one-shot HSE06 on r2SCAN+rVV10 orbitals and geometries predicts that a free-standing (111) film of 3 cation layers cut from monoclinic (P21/c) HfO2 (in-plane lattice relaxed, with areas as cut, bare) (remark: not checked against measurements; the k-mesh can miss a band edge) has a VBM depth below the mean vacuum level of the two faces of 8.02 eV, an electron affinity averaged over both surfaces of 2.10 eV and a computed energy gap (counting any surface states) of 5.92 eV. r2SCAN+rVV10 predicts that a T-phase (P42/nmc) ZrO₂ (110) film with 6 layers of metal ions and vacuum on both sides (clean surfaces, (2×1) surface unit cell, relaxed under symmetry constraints, indices of the 3.6 × 3.6 × 5.2 Å bulk cell) (remark: the same calculation in HSE06 missed its lab check; keeps its phase only while its symmetry is held; the k-mesh can miss a band edge) has an ionisation potential from the bulk valence band maximum averaged over the two faces of 8.49 eV.